DFT results

r²SCAN + SOC gives perovskite NaMgH3 a valence spin splitting of 0.00 meV, a valence spin splitting coefficient α of 0.00 eV Å, a conduction spin splitting of 0.00 meV and a conduction spin splitting coefficient α of 0.00 eV Å.
r²SCAN+rVV10 predicts that SrLa4Y3Se8 (space group R-3m) has an interband ε2 (0.5 eV) of 20, an interband ε2 (0.75 eV) of 5.4, an interband ε2 (1 eV) of 2.6, an interband ε2 (1.25 eV) of 1.9, an interband ε2 (1.5 eV) of 1.8 and an interband ε2 (2 eV) of 2.9.
r2SCAN meta-GGA gives Sb3O4F (space group P21/c) an electron density of states mass of 2.6 m_e, an effective density of conduction states at 300 K of 1e+20 per cm³, a distance to the next conduction band of 0.00 eV, a hole mass of 1.8 m_e, a hole density of states mass of 1.8 m_e and an effective density of valence states at 300 K of 6e+19 per cm³.
r²SCAN+U gives RbLiUCl5 (space group C2/c) an electrons per atom (filled shells, Rb 4p) of 6.0, a band centre from the valence band top (filled shells, Rb 4p) of -11.39 eV, an electrons per atom (filled shells, U 6d) of 1.6, an electrons per atom (filled shells, U 5f) of 3.2, a band centre from the valence band top (filled shells, U 5f) of -0.15 eV and an electrons per atom (filled shells, Cl 3p) of 5.5.